Calculated properties

crystal	space group	system	expt.	method	result
SiTi	Cmmm, No. 65	relaxed from Cmmm	SiTi (Pnma): density = 4.21 g/cm³ (X-ray)	PBEsol	cell parameter a 3.615 Å; length of lattice vector b 4.126 Å; lattice parameter c 3.785 Å; density ρ 4.468 g/cm3; nearest-neighbor distance averaged over all atoms 2.617 Å; shortest interatomic distance involving Ti 2.617 Å
Sr2NdNi3O8	P4/mmm	-	-	PBE+U	cell parameter a 3.908 Å; lattice parameter c 11.47 Å
Mg4S2SeTe	P3m1, No. 156	-	-	PBE	cell parameter a 4.215 Å; lattice parameter c 13.82 Å; density ρ 2.873 g/cm3; nearest-neighbor distance averaged over all atoms 2.529 Å; minimum distance from Te to its nearest neighbors 2.717 Å; longest Te–X distance (X = first-shell neighbor) 2.807 Å
Mo7N8W	P3m1, No. 156	-	-	PBE	cell parameter a 5.744 Å; lattice parameter c 5.667 Å; density ρ 9.922 g/cm3; nearest-neighbor distance averaged over all atoms 2.148 Å; minimum distance from N to its nearest neighbors 2.125 Å; longest N–X distance (X = first-shell neighbor) 2.223 Å
AlGaTa2	Pmmm, No. 47	biaxially strained by -0.75% in the (001) plane	-	PBEsol	cell parameter a 2.788 Å; length of lattice vector b 4.102 Å; lattice parameter c 5.632 Å; density ρ 11.82 g/cm3; nearest-neighbor distance averaged over all atoms 2.788 Å; minimum distance from Al to its nearest neighbors 2.788 Å
Ni4GeSi3	Pm	+3% biaxial strain in the (001) plane	-	PBE	cell parameter a 5.414 Å; length of lattice vector b 3.466 Å; lattice parameter c 5.535 Å; density ρ 6.262 g/cm3; nearest-neighbor distance averaged over all atoms 2.324 Å; minimum distance from Ni to its nearest neighbors 2.299 Å
CrF5O15V9	Amm2, No. 38	-	-	PBE+U	cell parameter a 15.23 Å; length of lattice vector b 6.386 Å; lattice parameter c 6.776 Å
Pb2SSe	R-3m, No. 166	-	-	PBEsol	cell parameter a 4.244 Å; lattice parameter c 20.79 Å; density ρ 8.073 g/cm3; nearest-neighbor distance averaged over all atoms 2.982 Å; minimum distance from Se to its nearest neighbors 3.041 Å; longest Se–X distance (X = first-shell neighbor) 3.041 Å